First-principles data

compound & system & functional & remark & result \\
\hline
*Ti(C2H5)Cl3 → *TiCl3 + *C2H5 on the Al-terminated (110) facet of Al3Ti & - & optB88-vdW//rev-vdW-DF2 & the same calculation in rev-vdW-DF2 missed its lab check & Ea from the adsorbed reactant 0.68 eV \\
the reaction Cu(P(CH3)3)(acac)* → Cu(P(CH3)3)* + acac* on Cu(111) & acac: acetylacetonate & optB88-vdW//rev-vdW-DF2 & the same calculation in rev-vdW-DF2 missed its lab check & Ea from the adsorbed reactant 0.37 eV; ETS − E(gas-phase reactant) -1.64 eV \\
reaction Mo(cyclo[C(CHCH3)CHCHCHCHCH])(PhEt)* → Mo(PhEt)* + cyclo[C(CHCH3)CHCHCHCHCH]* on Mo(111) & PhEt: ethylbenzene & optB88-vdW//rev-vdW-DF2 & the same calculation in rev-vdW-DF2 missed its lab check; the barrier may be too low, as DFT didn't follow the whole path & Ea from the adsorbed reactant 0.43 eV \\
reaction Cu(P(CH3)3)(acac)* → Cu(acac)* + P(CH3)3* on Al-terminated θ-CuAl2(001) & acac: acetylacetonate & optB88-vdW//rev-vdW-DF2 & the same calculation in rev-vdW-DF2 missed its lab check; a bond is so stretched that an adsorbate may be little more than its pieces; the barrier may be far too high, as the path may not begin at the reactant's lowest pose & Ea from the adsorbed reactant 0.61 eV \\